Computed values

According to GGA-PBEsol, a neutral Be antisite on the Zn site (Be_Zn) (site 2 of 3) in rhombohedral Zn3Be2Se5 (#160) (relative to the pure elements, supercell of 40 atoms) has an energy of formation of -0.29 eV.
According to N12-SX, vanadium-site Ti (Ti_V) in hexagonal ordered VCl1.5Br1.5 (#189) (doped with 16.7% titanium) has a net spin magnetic moment per cell of 11 Bohr magnetons and a largest local magnetic moment (spin contribution) of 1.966 Bohr magnetons.
At the r²SCAN level, a neutral P vacancy defect (Vac_P) (site 1 of 2) in triclinic La6As2P3Se (#2) (simulation box of 36 atoms) shows a mean outward displacement of first-shell atoms from the defect site of 0.071 Å and a largest displacement of a host atom of 0.077 Å.
According to vdW-DF-C09, a neutral Ge vacancy defect (Vac_Ge) in tetragonal ordered Hf2Ge0.5Si0.5 (#97) (relative to the pure elements, supercell of 24 atoms) (remark: doubtful: it includes the strain energy of another functional's geometry) has an energy of formation of 3.71 eV.
At the HSE level, a (11-20)-oriented rhombohedral CuZr4C2N surface (#166) (4.9 Å thick film) (remark: doubtful: it includes the strain energy of another functional's geometry) shows a surface energy σ of 2.56 J/m^2.
At the GGA-PBEsol level, tetragonal Ni4YSb2 (#136) shows a compression modulus of 139 GPa.
According to GGA-PBEsol, W-site In (In_W) in monoclinic WB (#15) (1/14 substitution) has a substitutional energy of 3.97 eV.
At the r²SCAN level, cubic ZnRhScMg (#216) shows a formation energy from the elements of -0.54 eV atom⁻¹.